With hybrid DFT (HSE06), we obtain for Cd$_{2}$Si(P$_{2}$O$_{7}$)$_{2}$ (C2/c) a calculated energy band gap of 6.19 eV.
Calculations on Cu$_{2}$MgIn$_{2}$S$_{5}$ (copper magnesium indium sulfide) (C222$_{1}$) with the study of doping limits (r²SCAN+rVV10, against HSE06's band edges) yield a Fermi-level limit for hole doping, measured upward from the top of the valence band of 0.40 eV, an n-type doping limit (E$_{CBM}$ − E$_{F}$) of 0.35 eV and a lower of the n-type and p-type doping limits of 0.35 eV.
Calculations on a dilute Sc impurity in Zr$_{3}$N$_{2}$ (zirconium nitride) (R$\bar{3}$c) with DFT (r2SCAN) yield a dilute heat of solution of Sc of 0.00 eV, a solution energy of Sc at the solubility limit of 0.84 eV and a Sc impurity relaxation volume Ω$_{rel}$ of -1.0 Å^3.
Calculations on CrSnS$_{3}$ (chromium tin sulfide) (R$\bar{3}$) with r²SCAN+rVV10 yield a bulk modulus B$_{0}$ of 30 GPa.
Calculations on Sb2AsSe2 (R-3m) with r²SCAN+D4 yield a bulk modulus B$_{0}$ of 37 GPa.
With DFT (r2SCAN), we obtain for the (310) face of Zr-Pd-Ga compound Zr$_{4}$PdGa (I422) a work function φ of 3.79 eV.
Calculations on PtICl (P$\bar{1}$) with r²SCAN+rVV10 yield a magnetic moment per atom of 0.00 μB per atom.
With r²SCAN+U+rVV10, we obtain for alpha-MnS a rigidity modulus of 49 GPa and a Young's modulus E of 124 GPa.
Calculations on Hf$_{2}$Si (hafnium silicide) (I4/mcm) with DFT-PBEsol yield an average volume per atom of 18.2 Å³/atom.
With DFT (LDA), we obtain for YTa$_{3}$N$_{6}$ (yttrium tantalum nitride) (P2$_{1}$/m) a crystallographic density D$_{x}$ of 10.86 g/cc and an E$_{hull}$ (compound itself excluded from the hull) of 55 meV per atom.
With hybrid DFT (HSE06), we obtain for LaPd3O4 (Pm-3n) a calculated energy band gap of 0.00 eV.
With PBEsol, of the electrons alone, at long wavelengths, we obtain for langasite-type La$_{3}$Ga$_{5}$SnO$_{14}$ a refractive index of 2.039 and a refractive index anisotropy (Δn) of 0.019.
With DFT (r2SCAN), we obtain for the (001) surface of CaTa2Ir2 (I4/mmm) (remark: on (001), C next to Ir, H to Ir and Ta) a r²SCAN co-adsorption energy of adjacent CH$_{4}$ fragments of -0.42 eV.
Calculations on the Ti-Ta-W compound TiTa$_{24}$W$_{7}$ (Fmmm) with DFT (r2SCAN) yield a rigidity modulus of 81 GPa and a Young's modulus E of 216 GPa.
Calculations on LaNi3PdGa (P2/m) with DFT (r2SCAN) yield a magnetic moment per atom of 0.00 μB per atom.
With r²SCAN+rVV10, we obtain for Cu$_{2}$Ga$_{2}$TeS$_{3}$ (C2) a rigidity modulus of 35 GPa and a Young's modulus E of 92 GPa.
With DFT-PBEsol, we obtain for KBiTe$_{2}$ (potassium bismuth telluride) (R$\bar{3}$m) a magnetic moment per atom of 0.00 μB per atom.
Calculations on the (10-10) surface of Zr5Ir3 (P6122) with DFT (r2SCAN) yield an E$_{surf}$ of 1.95 J/m².
Calculations on a neutral vacancy on the N sublattice (V$_{N}$) in YSc$_{2}$N$_{3}$ (yttrium scandium nitride) (P$\bar{3}$m1) with DFT (r2SCAN) yield a total magnetic moment difference (cell with one vacancy minus perfect cell) of 0.00 μ_B.
Calculations on the (010) face of KAsSe$_{2}$ (Cc) with DFT (r2SCAN) yield an ionization energy of 4.72 eV.
Calculations on Si-site Co (Co$_{Si}$) in MgHgSi$_{2}$As$_{4}$ (I$\bar{4}$) with the study of a defect (r²SCAN, against HSE06's band edges) yield a ΔE$_{f}$ of the defect at midgap under optimal growth conditions for its formation of 2.12 eV and a mid-gap defect formation energy minimised over sites and allowed chemical potentials of 2.12 eV.
Calculations on Ta$_{2}$O$_{5}$ (tantalum oxide) (Pmmn) with hybrid DFT (HSE06) yield a magnetic moment per atom of 0.00 μB per atom.
Calculations on LaAl$_{3}$Ge$_{3}$ (lanthanum aluminum germanide) (R$\bar{3}$) with r²SCAN+rVV10 yield an average volume per atom of 23.3 Å³/atom.
Calculations on vanadium-site W (W$_{V}$) in thortveitite-type Zn$_{2}$V$_{2}$O$_{7}$ with r²SCAN, against HSE06's band edges yield a donor depth below E$_{c}$ of 0.78 eV and an ionization energy of the deepest defect level, measured from the nearer band edge of 0.78 eV.